{"formula": "bixbyite Y₂O₃", "case": "Ge–vacancy complex (Ge_Y–V_O), q = -1, 6-fold coordinated Y site, host Y–O bond lengths 2.25–2.33 Å", "xc": "r²SCAN", "remark": "such values missed their lab check, which had only other elements", "defect-induced change in the 3d binding energy of one yttrium atom 4.2 Å from the center of the defect (initial-state model, relative to the perfect crystal) [eV]": -0.51, "defect-induced change in the 3d binding energy of one yttrium atom 5.1 Å from the center of the defect (initial-state model, relative to the perfect crystal) [eV]": -0.46}